DFT (PBE) gives a neutral tellurium vacancy in a sheet of HfSeTe (periodic cell with 48 atoms) (remark: doubtful) a work function φ of 4.6 eV. DFT-LDA predicts that ZrTiGe2(010) surface [#38] (3.9-Å-thick slab) has a work function φ of 4.1 eV. DFT (PBEsol) gives CGeSi4(010) surface [#44] (7.2-Å-thick slab) a work function φ of 4.9 eV. DFT (PBEsol) gives an ultrathin sheet of CdI2-type FeBr2 (number of layers: 1) a work function φ of 4.9 eV. DFT (PBE) gives TiMoN2(11-20) surface [#187] (8.6-Å-thick slab) a work function φ of 3.7 eV. DFT (PBE) gives cubic LuH2(110) surface (5.3-Å-thick slab) a work function φ of 2.1 eV. r2SCAN meta-GGA predicts that Hf2Au(001) surface [#139] (17.3-Å-thick slab) has a work function φ of 4.2 eV. r2SCAN meta-GGA predicts that rocksalt YAs(001) surface [#225] (23.0-Å-thick slab) has a work function φ of 4.0 eV. DFT (PBE) predicts that the (11-20) surface of LiCrSSe [R3m] (5.4 Å film) has a work function φ of 4.6 eV. DFT (PBE) gives L10 AuAg(110) surface (8.2-Å-thick slab) a work function φ of 4.6 eV. DFT (PBEsol) predicts that a (010) film of CoMnP2 (about 10 Å thick (on the ordered crystal's own axes), with As for the outermost P) has a work function φ of 4.7 eV. DFT (PBEsol) gives Ru2P(010) surface [#62] (5.8-Å-thick slab) a work function φ of 5.0 eV. DFT-LDA predicts that a (10-10)-oriented surface of merenskyite (PdTe2) (14.2-Å-thick slab) has a work function φ of 5.0 eV. r2SCAN meta-GGA gives the (010) surface of TiNbAl6 [C2/m] (7.7 Å film) a work function φ of 4.4 eV. WC gives Na2AgSn(10-10) surface [#194] (12.6-Å-thick slab) a work function φ of 2.6 eV. optB88-vdW predicts that the (010) surface of HfTiSi2 [Pmc21] (15.4 Å film) has a work function φ of 4.2 eV.